According to PET-OMat-S (machine-learned potential), AuCu₃Zn₄ (P4/mmm, #123) (under +3% shear between [100] and [001]) (remark: without LO-TO splitting) has a maximum zone-center phonon frequency (no LO-TO splitting) of 204 cm⁻¹.